We ran GGA-PBEsol on Co (P63/mmc) (under a constant hydrostatic pressure of 8 GPa, in tension along [0001], other stresses relaxed, stress and strain counted from the hydrostatic state) (remark: past the first instability in PBEsol) and found that its enthalpy change ΔH at a tensile strain of 12.5% is 170.3 meV atom⁻¹, its enthalpy change ΔH at a tensile strain of 15% is 231.4 meV atom⁻¹, its enthalpy change ΔH at a tensile strain of 17.5% is 296.9 meV atom⁻¹, its enthalpy change ΔH at a tensile strain of 20% is 365.3 meV atom⁻¹, its enthalpy change ΔH at a tensile strain of 22.5% is 435.3 meV atom⁻¹ and its enthalpy change ΔH at a tensile strain of 25% is 506.2 meV atom⁻¹.

When aqueous-phase Ge-O bond scission by H₃PO₄ in the SiGe oxide model cluster Ge(OH)₃-OSiH₃ (1 explicit waters beyond the reactants, c(etchant) = 1 mol/L, associative) is calculated with ωB97M-V/SMD//B3LYP-D4 (remark: this method missed its lab check; the change with temperature is unreliable), the Gibbs free energy barrier at 80 °C (largest rise from the reactants or any preceding minimum) is 54.5 kJ/mol, the log10 k (Eyring, per bond, k in s⁻¹, 80 °C, 1 M etchant) is 4.8, the Gibbs free energy barrier at 160 °C (largest rise from the reactants or any preceding minimum) is 72.7 kJ/mol and the log10 k (Eyring, per bond, k in s⁻¹, 160 °C, 1 M etchant) is 4.2.

We ran r2SCAN-D4/SMD//B3LYP-D4 with no outer waters on the aqueous conversion of [In(C2H3N3)2(OH)(H2O)3]²⁺ (octahedral, singlet, ligand bound by 2 ring N, protonated at ring N ×2) to [In(C2H2N3)(C2H3N3)(H2O)4]²⁺ (octahedral, singlet, ligand bound by 2 ring N, protonated at ring N) (balanced by liquid water; ligand, in any protonation state: 1,2,4-triazole) (remark: not checked against measurements) and found that its standard Gibbs energy difference (products − reactants) at 25 °C is 6.6 kJ/mol.

When Ga-Gd co-doped wurtzite AlN with 12.5% Ga and 12.5% Gd on the cation sites (zero stress, one Al₃₆Ga₆Gd₆N₄₈ SQS supercell, coherent switching path through the planar layered-hexagonal structure) is calculated with r2SCAN+rVV10, the Psp (half the switching charge along c) is 125.6 μC/cm², the mean anion travel with respect to the cation sublattice is 1.196 Å and the mean effective charge of an anion over its switching displacement is -2.97 e.

We ran HSE06 on K_Si in zircon (ZrSiO₄) (remark: the host's gap may be too narrow) and found that its (2+/+) charge transition level above the VBM is 1.70 eV, its (2+/+) charge transition level below the CBM is 4.76 eV, its (-/3-) charge transition level above the VBM is 3.08 eV and its (-/3-) charge transition level below the CBM is 3.38 eV.

When the reaction Ru(Me-amd)2* → Ru(CH3NC(CH3)NCH2)(Me-amd)* + H* on Al/Ru-terminated RuAl(110) (Me-amd: N,N'-dimethylacetamidinate) is calculated with r2SCAN+rVV10//rev-vdW-DF2 (remark: this method puts whole depositions too far uphill; the slab's lower magnetic state isn't used), the energy change of the surface reaction, each species adsorbed on its own is -0.41 eV.

When CH₄ on GaN(0001) with one in four top Ga atoms left bare and the other three H-capped (0.95 intact molecules per nm²) is calculated with rev-vdW-DF2//r2SCAN+rVV10 (remark: not checked against measurements; the slab has an unscreened polarization field), the E_slab+ads − E_slab − E_ads,free is -0.25 eV.

We ran r²SCAN on In_Nb in NbSi₂ (P6₂22, hexagonal) (rich limits from the elemental reference phases or the onset of spontaneous vacancy formation, neglecting secondary compound phases) (remark: not checked against measurements) and found that its solution energy of In under Nb-rich conditions, relative to bulk In is 4.88 eV and its solution energy of In under Si-rich conditions, relative to bulk In is 3.27 eV.

We ran r2SCAN+rVV10//rev-vdW-DF2 on the reaction CH3OH* → CH2OH* + H* on Rh(211) precovered with 5.6 Cl per nm² (1.07 nm² cell) (remark: the same calculation in rev-vdW-DF2 missed its lab check on clean surfaces' barriers; the barrier may be too high, as the path starts above the reactants' lowest state; any barrier to entering the layer is left out; the slab's lower magnetic state isn't used) and found that its transition-state energy relative to the gas-phase reactant is -0.13 eV.

We ran r2SCAN+rVV10 with spin–orbit coupling on substitutional point defect Ru_B in an unsupported h-BN monolayer (remark: the conduction band edge is a weakly bound state; such values missed their lab check) and found that its (+/0) charge transition level below the CBM is 4.98 eV and its (0/-) charge transition level below the CBM is 1.64 eV.

We ran rev-vdW-DF2 on CH₂CHCHN(CH₂)CH₂ on Si-terminated NiSi₂(111) with 7.8 O atoms per nm² preadsorbed (periodic surface cell of 1.15 square nanometres) (remark: the surface itself rearranges; the layer rearranges into a lower form than its reference; an adsorbed state may be short-lived; the search may have missed a lower arrangement of the layer; may include a further rebuilding of the surface) and found that its shortest interfacial C–Si bond, adsorbate C to surface Si is 1.92 Å, its max. C-C bond length (adsorbate) is 1.54 Å and its maximum C–N bond distance in the adsorbate is 1.47 Å.

We ran PBEsol ΔSCF on r2SCAN+rVV10 geometries on a surface Ni atom (bonded to 4 Si, and to Cl of the adsorbate; 0.2 Å above the adsorbate-free surface's top heavy atom; one of 2 alike) beside intact adsorbed GeCl4 on bare NiSi (010) substrate (Pnma axes, b < a, c) (θ = 0.89 nm⁻²) (remark: its lab check passed, but had no case like this; the thin slab distorts; the surface is metastable, as it has a lower form; partly dissociated, with a bond stretched by over 18%; its calibration, in a metal, may not carry over; at best metastable, as a reacted form is lower) and found that its EB(Ni 2p3/2) (EF = 0, calibrated to one experimental line) is 852.85 eV.

When a Zr atom (in C9H17N2Zr; bonded to 2 N and 5 C, and to 2 N of the surface) of the adsorbed product of the step N-H* + ZrCp(NMe2)3 → N-Zr(C5H5)(NMe2)2* + HNMe2 on AlN(101̄0) with one NH₂ adsorbed at each top-layer Al site and one H at each top-layer N site (θ = 1.08 nm⁻²) is calculated with PBEsol ΔSCF on r2SCAN+rVV10 geometries (remark: its lab check passed, but had no case like this; its calibration, in a metal, may not carry over; the product may have lower forms; less sure for a transition metal in a compound), the BE(Zr 3d5/2) relative to E_vac of the surface prior to adsorption (single-line experimental calibration) is 184.06 eV.

We ran r2SCAN + T-matrix on B_Ge in Ge (q = -1) (remark: not checked against measurements) and found that its first (lowest) phonon-scattering resonance frequency, from phase shifts, whether sharp or broad is 3.8 THz.

We ran r2SCAN-D4//ωB97X-D3(BJ) on gaseous MoCl5(thf)⁺ (singlet, cation of: pentachloro(tetrahydrofuran)molybdenum) and found that its S–T gap E_triplet − E_singlet (without ZPVE) is 0.96 eV.

We ran PBE0-D3(BJ)/SMD//B3LYP-D4 on the oxidative attack of H₂O₂ on the Si–Ge bond of the SiH₂(GeH₃)–GeH₃ cluster model of SiGe in water (6 additional explicit water molecules, 1 M etchant, stepwise oxidation) (remark: this method missed its lab check) and found that its relative Gibbs energy of the pre-reactive complex (25 °C, separated reactants as zero) is 28.3 kJ/mol, its ΔGIM relative to the sum of the isolated reactants (adduct intermediate, T = 25 °C) is 86.0 kJ/mol and its relative free energy of TS2 with respect to the isolated reactants (Ge-O formation, Si-Ge and O-O bond cleavage, transfer of 3 H, at 25 °C) is 109.0 kJ/mol.

When a Cl atom (in Cl4W; bonded to W) of reacted WCl6 (split into Cl4W (on Ru) and 2 × Cl (on Ru)) on bare Ru(0001) (coverage 0.99 per nm²) is calculated with PBEsol ΔSCF on r2SCAN+rVV10 geometries (remark: its lab check passed, but had no case like this; other products may be lower), the EB(Cl 2p3/2) (EF = 0, calibrated to one experimental line) is 198.19 eV.

When the gas-phase dissociation TeCl(NHtBu)⁻ → TeCl⁻ + NHtBu is calculated with ωB97M-V//ωB97X-D3(BJ) (remark: not checked against measurements), the 0 K dissociation energy is 1.39 eV.

When the aqueous cleavage of the Si-N bond of SiF3-NHSiH3 (a cluster model of silicon nitride) by F⁻ (2 further explicit waters, etchant at 1 mol/L, associative path) is calculated with r2SCAN-D4/SMD//B3LYP-D4 (remark: this method missed its lab check; the change with temperature is unreliable; ωB97M-V's Si-N barriers are far below those from measured etch rates), the log10 k (Eyring, per bond, k in s⁻¹, 80 °C, 1 M etchant) is 7.1.

When gaseous RhH(EtCp)(GeH3) is calculated with ωB97X-D3(BJ) (remark: a species has a lower isomer), the net dipole moment is 3.58 D.

When the reaction Sn-O + H2O → Sn-OH + H-O of one molecule with one Sn-O bond in amorphous SnO2 (at one 2.04 Å bond picked as typical, with the attacked Sn bonded to 7 O, and the leaving O to 3 Sn at angles of 109° and 133° to the bond) is calculated with r2SCAN+rVV10 (remark: barely checked against measurements; a learned potential made the glass; probably about 0.2 eV too low, to judge by coupled cluster on molecules; the search is unsure in glasses with a metal), the reaction barrier measured from the free molecule and the empty glass is 2.27 eV.

We ran PBEsol on rescaled r2SCAN geometries on brittle cleavage parallel to the (001) crystallographic plane of SiO₂ (P4₁2₁2, tetragonal) (α-cristobalite structure, cut between atomic planes 0.79 Å apart, with O outermost on both sides) (remark: not checked against measurements) and found that its ideal work of separation W_sep to create two unrelaxed surfaces is 5.65 J m⁻² and its critical stress σc for rigid cleavage, estimated at the r²SCAN peak-stress opening is 45.2 GPa.

When the ligand transfer Cl* + HCOOH → HCOO* + HCl, which hands HCOO to a top Hf atom (originally bonded to 4 O and 3 Cl) on m-HfO₂(1̄11) chlorinated to 9.2 Cl per nm² (in-plane supercell area: 1.31 nm2) is calculated with RPBE//r2SCAN+rVV10 (remark: not checked against measurements; includes the strain of a crowded layer), the ΔE_rxn (separated reactants → separated products, lowest-energy surface configuration found) is 0.00 eV.

We ran PW6B95-D3(BJ)//ωB97X-D3(BJ) on the reactant complex of the gas-phase protolysis ScCp2Cl + HCOOH → Sc(HCOO)CpCl + CpH (singlet) (remark: not checked against measurements) and found that its enthalpy minus the summed enthalpies of the isolated reactants, all at 298 K is -107.3 kJ/mol.